Simulation summary

Compound & Space group & System & Theory & Remark & Result \\
\hline
the reaction Ru(tmm)(CO)3* → Ru(CO)3* + tmm* on Al/Ru-terminated RuAl(110) & - & tmm: trimethylenemethane & rev-vdW-DF2 & this method missed its lab check; a pose with a barely broken bond is lower; DFT didn't follow the whole path & E$_{TS}$ − E$_{IS}$, with the adsorbed reactant as initial state 0.22 eV \\
the reaction Hf(N(CH3)2)2CpN* → Hf(N(CH3)2)CpN* + N(CH3)2* on Hf/N-terminated HfN(100) & - & - & optB88-vdW//rev-vdW-DF2 & the same calculation in rev-vdW-DF2 missed its lab check & E$_{TS}$ − E$_{IS}$, with the adsorbed reactant as initial state 0.37 eV \\
an N dangling bond (backed by two Si) with added H near the interface of Si3N4 on the polar faces of Al0.25Ga0.75N & - & 2.8 Å into the amorphous Si3N4 from interface 1, the metal face, (0001), of Al0.25Ga0.75N against Si3N4 & HISS & one site in one model; a lower structure may be missing; not checked against measurements & energy change upon passivation, with atoms supplied by or released as H$_2$ molecules and the Fermi energy at the center of the Al$_{0.25}$Ga$_{0.75}$N bandgap (negative when exothermic) -2.31 eV \\
cubic SrTiO$_3$ (Pm-3m) containing 1.0×10²¹ cm⁻³ substitutional Y on Sr sites (6.25% site fraction) & - & periodic charge-neutral doping, pristine r2SCAN lattice constants, SOC not included & TASK on r2SCAN geometries & not checked against measurements; forms that distort the whole host were lower & E$_F$ − E$_C$ (rigid-band approximation, undoped host at the same electron concentration) 0.137 eV; rigid-band density of states at the Fermi level of the undoped host at the same electron concentration 1.5e+22 per eV per cm³ \\
self-trapped holes (a peroxide at charge +2) in amorphous Ga-Zn oxide (Ga:Zn = 2:1) & - & E$_F$ at the CBM, relative to the defect-free film & HSE06 (relaxed in HSE06) & a learned potential made the glass; not checked against measurements, and a related check on crystals missed & SD over sites of ΔH$_f$ at E$_F$ = E$_V$, q = +2 0.31 eV; SD over sites of ΔH$_f$ at E$_F$ = E$_V$, q = +1 0.20 eV \\
GaN & - & Mo at an interstitial site, in the most stable geometry along its diffusion pathway & r2SCAN & a rival form or path lies close; not checked against measurements & trace of the relaxation volume tensor for q = +2, E$_F$ at the VBM 19.0 Å³; relaxation volume in charge state +2 with the Fermi level at the conduction band minimum 30.4 Å³ \\
2H-phase WS$_2$ (P63/mmc) with 4.17% Sn-for-W substitution (dopant concentration 7.7×10²⁰ cm⁻³) & - & layered crystal in bulk form, neutral dopant superlattice, r2SCAN+rVV10 cell parameters of the undoped host, SOC excluded & r2SCAN on r2SCAN+rVV10 geometries & not checked against measurements; its carriers are neither clearly free nor bound & fourth-lowest split CBM level, shift on doping 0.193 eV; spectral weight of the fourth-lowest split conduction-band-edge level 22 %; shift on doping of the fifth-lowest level into which the conduction band edge splits 0.367 eV; spectral weight of the fifth-lowest level into which the conduction band edge splits 7 % \\
amorphous indium-zinc oxide (1:2 In:Zn) & - & In atom (neighbours O at 2.03, 2.06, 2.10, 2.17 and 2.36 Å; nearest metal Zn at 3.00 Å; 1.95 Å from the defect) at an O vacancy (charge +2; the missing O was bonded to 2 In and 2 Zn; nearest metals Zn at 1.9 Å, In at 1.9 Å, Zn at 2.0 Å, In at 2.5 Å and Zn at 3.0 Å) & HSE06 on r2SCAN geometries & such values missed their lab check, which had only other elements; a learned potential made the glass & ¹¹⁵In nuclear quadrupole coupling constant (C_Q) 270 MHz; quadrupolar asymmetry 0.82 \\
HfZrO$_4$ & P2$_1$ & Li substituting for Hf, atomically ordered alloy & HSE06 & - & nearest-neighbour Li–O distance, charge state +1 1.92 Å; displacement of Li from the lattice site in charge state +1 0.53 Å; nearest-neighbour Li–O distance, charge state 0 1.86 Å; displacement of Li from the lattice site in charge state 0 0.52 Å; nearest-neighbour Li–O distance, charge state -1 1.94 Å; displacement of Li from the lattice site in charge state -1 0.33 Å \\
amorphous indium-zinc oxide (2:1 In:Zn) & - & H atom (neighbours Zn at 1.73 Å (which has 4 O), In at 1.83 Å (4 O); nearest O at 2.24 and 2.63 Å) at an O vacancy with one H 2.6 Å away (charge 0; as H on metal; the missing O was bonded to 3 In and 1 Zn; the metals nearest to the vacant site are In at 1.8 Å, Zn at 1.9 Å, In at 2.2 Å, In at 2.7 Å and In at 3.4 Å) & HSE06 on r2SCAN geometries & a learned potential made the glass; the structure isn't a minimum in HSE06; it may ionize in a larger cell; this form is never the stable one in HSE06 & l = 0 component of the spin population in the atom's PAW augmentation sphere 0.010 electrons \\
β-SiC & - & Ag substituting for Si, lowest-energy configuration for each charge state & HSE06 & not checked against measurements & lowest principal value of the elastic dipole tensor for q = +1, E$_F$ = E$_{VBM}$ (positive = expansive) 6.6 eV; second-largest principal value of the elastic dipole tensor P$_{ij}$ at q = +1 with the Fermi level at the valence band edge (positive sign for expansion) 14.1 eV; largest elastic dipole eigenvalue at charge +1, Fermi energy at the valence-band maximum (positive if the lattice expands) 14.1 eV \\
clean MgO(100) after replacing O with 2 F at 11.4 nm⁻² & - & recoil ejection of Mg from the surface, outward normal impulse on the magnesium atom, bound to the surface via 5 fluorine neighbors and recessed 0.45 Å from the highest atom, 1.41 nm² simulation cell at 0 K & r2SCAN molecular dynamics & not checked against measurements; from the kinematics of one elastic head-on hit from behind, so not a sputtering threshold & He ion energy at which the maximum energy transfer equals the threshold recoil energy 31.9 eV; Ne ion energy at which the maximum energy transfer equals the threshold recoil energy 15.6 eV; Ar ion energy at which the maximum energy transfer equals the threshold recoil energy 16.5 eV; Kr ion energy at which the maximum energy transfer equals the threshold recoil energy 22.2 eV; Xe ion energy at which the maximum energy transfer equals the threshold recoil energy 29.4 eV; minimum electron kinetic energy needed to reach the recoil threshold 150 keV \\
HfO2 & Pca21 & Mg on Hf's site next to Mg on Hf's site, charge -1, spin 1/2, about C1 symmetry, nucleus: O with 1 O at 1.33 Å, 2 Mg at 2.25 to 2.30 Å and 1 Hf at 2.50 Å, 1.33 Å from the atom with the most spin & r2SCAN on HSE06 geometries & this charge is never the stable one; the electron may be partly the host's own; the sign means little, as η is near 1 & ¹⁷O C$_Q$ 15.5 MHz \\
In-Ga-Zn oxide (amorphous, 2:3:1 metal atomic ratio) & - & O atom (bonded to 2 Ga and 2 Zn; 3.46 Å from the defect) at an O vacancy with one H 3.9 Å away (charge -1; as H on metal; the missing O was bonded to 1 In, 2 Ga and 1 Zn; the metals nearest to the vacant site are Zn at 1.5 Å, Ga at 1.8 Å, Ga at 2.1 Å, Zn at 2.6 Å and In at 3.6 Å) & r2SCAN & such values missed their lab check; a learned potential made the glass; metals trap two of the electrons, and in HSE06 such forms are almost never as stable as charge +1 & nuclear quadrupole coupling constant C_Q of ¹⁷O -3.23 MHz; quadrupolar asymmetry 0.41 \\
dissociation of adsorbed PH$_2$ into adsorbed PH and H on Cu(111) & - & - & RPBE//rev-vdW-DF2 & - & E$_{TS}$ − E$_{IS}$, with the adsorbed reactant as initial state 0.64 eV \\
rutile TiO$_2$ & - & Pd substituting for Ti, charge +1, spin 1/2, about C1 symmetry, nucleus: O with 1 Pd at 1.94 Å and 2 Ti at 2.16 to 2.19 Å, with the most spin & DD-PBE0 on HSE06 geometries & a lower, rearranged state exists & a$_{iso}$(¹⁷O) -38.0 MHz; ¹⁷O anisotropic HFCC A$_{aniso}$ (A∥ = A$_{iso}$ + 2A_aniso) -106 MHz; ¹⁷O C$_Q$ -8.08 MHz; Voronoi spin population of the atom 0.709 electrons \\